Task: estimate the r2SCAN result for Lu3Hg5Tl (P63/mcm).
Answer: net magnetic moment 0.00 μB per atom